Formula & Symmetry & Functional & Mean interatomic distance between germanium and its 2 nearest neighbouring atoms [Å] \\
\hline
C3Ge2Si6Sn & #42 & r2SCAN meta-GGA & 2.037 \\